Calculated properties

Task: estimate the DD-PBE0 result for monoclinic Rb3KCu2Sb2 [Pm].
Answer: theoretical smallest direct gap 1.940 eV

Task: estimate the BEEF-vdW result for PbMnCdF6 [P312].
Answer: mean electron mass 0.68 m_e

Q: What does HLE17 give for orthorhombic CaTiN2 [Pmmn]?
A: The theoretical smallest direct gap is 0.981 eV.

Task: estimate the DFT-LDA result for cubic AsTe [Fm-3m] (-1% uniaxial deformation along [001]).
Answer: volume 25.2 Å³/atom

Q: What does MACE-MPA-0 (machine-learned potential) give for tetragonal ordered MnGa0.5Al0.5 [P4/mmm]?
A: The lowest optical phonon at the zone centre (negative if imaginary) is 150.2 cm⁻¹.

Q: What does rev-vdW-DF2 give for rhombohedral ordered Ge1.5Si0.5C3 [R3m]?
A: The density of states within about 0.2 eV of the Fermi level is 0.140 states/eV per atom.

Q: What does rVV10 give for tetragonal CSe2 [P42/mnm]?
A: The energy of formation is 0.69 eV/atom.

Q: What does LAK give for cubic perovskite KNbO3 (at a pressure of 16 GPa)?
A: The mean electron mass is 0.42 m_e.

Task: estimate the HSE result for cubic Na9PTe3 [Pm-3m] (remark: doubtful).
Answer: hole mass (harmonic mean over directions) 1.081 m_e

Q: What does HSE give for tetragonal Hg2SiSe4 [I-42m]?
A: The theoretical band gap is 1.61 eV.

Q: What does PET-OMat-S (machine-learned potential) give for tetragonal SrNiPb3 [I4mm]?
A: The volume is 28.1 Å³/atom.

Q: What does GGA-PBEsol give for La4WAs2Te [P2/m]?
A: The density of states within about 0.2 eV of the Fermi level is 0.955 states/eV per atom, the shear modulus (Hill average) is 29.73 GPa, the Young's modulus (Hill average) is 77.57 GPa, the Poisson's ratio (Hill average) is 0.305, the longitudinal speed of sound in a polycrystal is 3.823 km/s and the transverse speed of sound in a polycrystal is 2.026 km/s.